Calculated properties

MgCdZnO₃ in Cm (+4.5% shear, axes [010] and [001]) was studied in HSE03, where its calculated band gap equals 2.18 eV.

Within PET-OMat-S (machine-learned potential), In2AlAs3 in P3m1 (on the lattice of In2AlSb3) is found to have an elastic constant C44 of 21.51 GPa, a Poisson's ratio (Hill average) of 0.016, a longitudinal speed of sound in a polycrystal of 3.407 km/s, a transverse speed of sound in a polycrystal of 2.389 km/s and an elastic Debye temperature of 237.6 K.